## KNaMgTe2 (I-4m2)
HSE06 results
heat of formation: -1.05 eV per atom

## PbHgSe2 (R3m)
r²SCAN+rVV10 results
heat of formation: -0.24 eV per atom

## HfTi2 (P-62m)
r²SCAN+rVV10 results
remark: doubtful: it includes the strain energy of another functional's geometry
heat of formation: 0.03 eV per atom

## La4SnSe3 (I4/mmm)
LDA results
remark: doubtful: it includes the strain energy of another functional's geometry
heat of formation: -1.71 eV per atom

## VTaSi (P4/nmm)
HSE06 results
heat of formation: -0.24 eV per atom

## Y4PSb3 (Cmmm)
PBEsol results
heat of formation: -1.29 eV per atom

## TiAuAl (Immm)
BEEF-vdW results
heat of formation: -0.41 eV per atom

## ScZn3AlO6 (R3m)
HSE06 results
remark: doubtful: it includes the strain energy of another functional's geometry
heat of formation: -2.40 eV per atom